DFT results

- the aqueous cleavage of the Si-N bond of Si(NH2)2F-NHSiH3 (a cluster model of silicon nitride) by HF with acetic acid, 3 further explicit waters, etchant at 1 mol/L, its parts already together, associative path: ωB97M-V/C-PCM//B3LYP-D4 (remark: this method missed its lab check; probably overstates the barrier, as another protonated group would leave first; ωB97M-V's Si-N barriers are far below those from measured etch rates) Gibbs energy barrier at 25 °C (largest rise from the reactants or any minimum reached first, even off the path) 46.3 kJ/mol, log10 of the Eyring rate per bond in s⁻¹ (25 °C, 1 mol/L of preassociated etchant) 4.7
- amorphous InGaZnO4 of low density (5.24 g/cm³), In atom (bonded to 6 O at 2.10 to 2.33 Å), defect-free, quenched sample 2: r2SCAN (remark: such values missed their lab check, which had only other elements; a learned potential made the glass; the sign means little, as η is near 1) quadrupole coupling C_Q of ¹¹⁵In 54 MHz, field-gradient asymmetry η 0.96
- Si3H8* → SiH3SiHSiH3* + H* on Si-terminated tetragonal MoSi2(112) with 16.9 preadsorbed Si atoms/nm², slab cell with a surface area of 1.24 nm²: r2SCAN+rVV10//rev-vdW-DF2 (remark: not checked against measurements; the surface itself rearranges; the layer rearranges into a lower form than its reference; the layer has a lower arrangement that the search missed) reaction energy (each species adsorbed separately) -1.60 eV
- β-SiC, Sc_{C}, q = +1, off-site relaxation to a geometry resembling Sc_i + neighboring vacancy, w/o free-carrier scattering: HSE06 (partly with r2SCAN force constants) + T-matrix and Boltzmann transport (remark: the same calculation in r2SCAN missed its lab check on dopants that give free carriers; the defect's scattering is probably a little low; may not be converged in the phonon mesh; from a small supercell, whose images affect the defect strongly) threshold defect concentration (lowering the lattice thermal conductivity at 300 K by 10%) 2.4e+18 cm⁻³, threshold defect concentration (lowering the lattice thermal conductivity at 300 K by 50%) 4e+19 cm⁻³
- SiH3SiH2 on Rh(111) in the presence of preadsorbed acac (1.3 ligands/nm²), 1.57 nm² cell, acac: acetylacetonate: optB88-vdW//rev-vdW-DF2 (remark: the same calculation in rev-vdW-DF2 missed its lab check on clean surfaces) formation energy (against SiH4(g) and H2(g)) 1.32 eV
- the reaction SiHF2* → SiHF* + F* on Ni-terminated δ-Ni2Si(100) (axes b < a < c): harmonic transition-state theory on r2SCAN+rVV10//rev-vdW-DF2 (remark: the same calculation in rev-vdW-DF2 missed its lab check on barriers) log10 of the forward rate constant in s⁻¹ (200 °C) 1.6, log10 of the forward rate constant in s⁻¹ (300 °C) 3.5, log10 of the forward rate constant in s⁻¹ (400 °C) 4.9, log10 of the backward rate constant in s⁻¹ (300 °C, per site at unit coverages) 9.4
- SiMe4 adsorbed on TiN(111), with a full layer of O in the places of the next N, and H on one O in three, associative (non-dissociative) adsorption at 1.08 nm⁻²: vdW-DF2 (remark: not checked against measurements; an idealized termination) adsorption energy (negative if bound) -0.47 eV
- otherwise H-covered Si(001)-2×1, with one Sb atom just under the site, reaction Ge2H6(g) → GeH3* + GeH3* (dissociative adsorption) at the two atoms of one dimer (bare Si and bare Si), 2.36 nm² cell: r2SCAN+rVV10 (remark: not checked against measurements) adsorption energy before reaction (negative if bound) -0.41 eV, reaction energy (from the separated reactants to the product) -1.70 eV
- aqueous cleavage of the B-N bond of B(NH2)(OH)-NHB(NH2)2 (a cluster model of boron nitride) by HF2⁻, associative attack at 1 molar etchant, with 3 more water molecules included explicitly: r2SCAN-D4/SMD//B3LYP-D4 (remark: this method missed its lab check; in ωB97M-V/SMD it lies below a neighboring minimum, so is no barrier from that side) Gibbs energy of the third transition state relative to the separated reactants (H transfer, 25 °C) 23.0 kJ/mol
- hydroxylated α-cristobalite SiO2(101) (4.9 OH/nm², single silanols), etch step (*O)2SiF2 + SF4(g) → (*O)SiF3 + *OSF3 (SF4 breaking the Si-O back bond; once the site has reacted with 1 HF), A_cell = 1.63 nm²: RPBE//r2SCAN+rVV10 (remark: not checked against measurements) adsorption energy before reaction (negative if bound) 0.09 eV, reaction energy (from the separated reactants to the product) 1.45 eV, reaction energy (from the separated reactants to the product, at the best site found) 0.96 eV
- hydrogen interstitial (H_i) in a-In-Ga-Zn-O with In:Ga:Zn = 2:1:2, net charge +1, hydroxide with Ga–O = 1.91 Å, Zn–O = 2.08 Å, In–O = 2.57 Å, shortest noncovalent H···O distance 1.7 Å: r2SCAN (remark: a learned potential made the glass; this method's wavenumbers just missed their lab check) harmonic O-H stretch wavenumber 3109 cm-1, O-H bond length 0.997 Å, Bader charge of H 0.62 e
- (41-52) twin interface in MoP (WC type): r2SCAN (remark: not checked against measurements) work of separation 2.89 J/m²
- amorphous In-Ga-Zn oxide (In:Ga:Zn = 10:1:1), O atom (bonded to 2 In and 1 Ga at 1.90 to 2.17 Å), defect-free, quenched sample 2: r2SCAN (remark: such values missed their lab check; a learned potential made the glass) quadrupole coupling C_Q of ¹⁷O 4.44 MHz, field-gradient asymmetry η 0.48
- Co(NO)* → Co* + NO* on the Si-terminated (111) surface of CoSi2: harmonic transition-state theory on RPBE//rev-vdW-DF2 (remark: an earlier saddle may be higher) log10 of the forward rate constant in s⁻¹ (200 °C) -7.1, log10 of the forward rate constant in s⁻¹ (300 °C) -3.8, log10 of the forward rate constant in s⁻¹ (400 °C) -1.5, log10 of the backward rate constant in s⁻¹ (300 °C, per site at unit coverages) 9.2
- fluorine interstitial (F_i) in a-In-Ga-Zn-O with In:Ga:Zn = 2:1:1, Fermi level at the conduction band edge, relative to ½F2: r2SCAN (remark: a learned potential made the glass; not checked against measurements) standard deviation over sites of the formation energy (charge -1) 0.17 eV
- a-Ga2O3, O atom (neighbours Ga at 1.87 Å (which has 4 O), Ga at 1.88 Å (5 O), Ga at 1.89 Å (4 O); 2.4 Å from the defect) at an O vacancy (charge 0; the missing O was bonded to 4 Ga; nearest metals Ga at 1.5 Å, Ga at 1.8 Å, Ga at 2.3 Å, Ga at 2.3 Å and Ga at 3.4 Å): LAK on r2SCAN geometries (remark: such values missed their lab check; a learned potential made the glass) quadrupole coupling C_Q of ¹⁷O 6.92 MHz, field-gradient asymmetry η 0.15
- O-precovered Ru(0001) (0.25 ML, hcp sites, 2×2), surface Ru atom (bonded to O and 9 Ru, and to Ti of the adsorbate; 1.2 Å below the adsorbate-free surface's top heavy atom) beside reacted TiI4 (split into ITi (on O and Ru) and 3 × I (on Ru)), at a coverage of 0.99/nm²: r2SCAN ΔSCF on r2SCAN+rVV10 geometries (remark: its lab check passed, but had no case like this; other products may be lower) core-level Ru 3d5/2 binding energy (from the Fermi level, calibrated to one measured line) 279.88 eV, core-level Ru 3d5/2 binding-energy shift (relative to the substrate's own line) -0.11 eV, initial-state part of the Ru 3d5/2 shift (relative to the substrate's own line) -0.11 eV, final-state (screening) part of the Ru 3d5/2 shift (relative to the substrate's own line) 0.00 eV
- a-Si3N4 with 4.3 NH2/nm² and 4.3 NH/nm², reaction N-H* + Ru(C6H6)(chd) → N-Ru(C6H6)(chd·H)* (Ru(C6H6)(chd) = (benzene)(1,3-cyclohexadiene)ruthenium) at a full inhibitor layer of acetylacetone (enol) (bound by Hacac + NH2* → C5H7O2* + NH3; 3.4 per nm²), surface cell area 1.16 nm², p = 10 Pa: transition-state theory on optB88-vdW//r2SCAN+rVV10 (remark: not checked against measurements; from a constrained structure, not a true saddle; its edge-sharing tetrahedra may be unusually reactive; one patch of a glass that a learned potential made; the slab has a lower form; with estimated vibrations) log10 of the rate constant of the reaction from the adsorbed state in s⁻¹ (250 °C) -43.9
- gaseous P(O)H2, name: dihydridooxophosphorus: binary-encounter-Bethe (BEB) theory on Hartree-Fock orbitals with an ωB97M-V threshold (remark: not checked against measurements) total electron-impact ionization cross section at 10 eV 0.0175 Å², total electron-impact ionization cross section at 12 eV 0.169 Å², total electron-impact ionization cross section at 15 eV 0.619 Å², total electron-impact ionization cross section at 20 eV 1.65 Å², total electron-impact ionization cross section at 30 eV 3.33 Å², total electron-impact ionization cross section at 50 eV 4.77 Å²
- Cl⁻ formation from gaseous IrClBr3 by electron-induced ion-pair dissociation, leaving IrBr3⁺: PBE0-D3(BJ)//ωB97X-D3(BJ) (remark: not checked against measurements; a ground state's spin is unsure) thermochemical threshold energy at 0 K 7.81 eV
- otherwise H-terminated Si(001)-(2×1) with rebonded SB steps, reaction SiH3Cl(g) → SiH3* + Cl* (dissociative adsorption) at two neighbouring rebonded atoms at a step's foot (bare Si and bare Si), in-plane supercell area 4.73 nm²: transition-state theory on HSE06-D3(BJ)//r2SCAN+rVV10 (remark: r2SCAN+rVV10 missed its lab check on barriers) log10 of the rate constant of crossing the barrier in s⁻¹ (from the adsorbed state, 800 °C) 11.0, log10 of the rate constant of crossing the barrier in s⁻¹ (from the adsorbed state, 1000 °C) 11.1
- clean NiAl(110), Al atom (bonded to O and 2 C, and to Ni of the surface) of intact adsorbed AlMe2(OiPr), at a coverage of 1.08/nm²: r2SCAN ΔSCF on r2SCAN+rVV10 geometries (remark: its lab check passed, but had no case like this) core-level Al 2p3/2 binding-energy shift (relative to the substrate's own line) 0.01 eV, initial-state part of the Al 2p3/2 shift (relative to the substrate's own line) -0.71 eV, final-state (screening) part of the Al 2p3/2 shift (relative to the substrate's own line) 0.72 eV
- amorphous oxide with a metal composition of In:Ga:Zn = 5:1:3, Zn atom (bonded to 5 O; 3.21 Å from the defect) at interstitial H (charge +1; as a hydroxyl; nearest metals Zn at 2.6 Å, In at 2.8 Å, Zn at 2.8 Å, In at 2.9 Å and Ga at 3.0 Å): LAK on r2SCAN geometries (remark: such values missed their lab check; a learned potential made the glass; includes a lasting rearrangement of the glass) quadrupole coupling C_Q of ⁶⁷Zn 16.6 MHz
- vacuum-separated Hf0.5Zr0.5O2 (110) slab containing 8 cation planes and constructed from the non-centrosymmetric orthorhombic structure (space group Pca2_1), -3% in-plane biaxial strain, no adsorbates, polar axis along [001], Hf and Zr on alternating planes: HSE06 on r2SCAN+rVV10 geometries (remark: not checked against measurements) energy of the equally strained crystal that it was cut from relative to the bulk monoclinic (P21/c) phase without strain 156.6 meV per cation